r²SCAN+D3(BJ) run on Zn2SeS [P-4m2, no. 115], (1,1) superlattice finished: harmonic mean of the directional hole effective masses = 0.362 m₀
EAM (force field) run on TaTiCo6 [I4mm, no. 107], (1,1) superlattice finished: Hill shear modulus = 66.16 GPa, Young's modulus E in the Hill approximation = 177.3 GPa, maximum zone-centre vibrational frequency of the computational cell = 322.4 cm⁻¹, Poisson's ratio (Hill) = 0.340, speed of sound (longitudinal, polycrystalline) = 5.307 km/s, transverse wave speed c_T in a polycrystalline solid = 2.614 km/s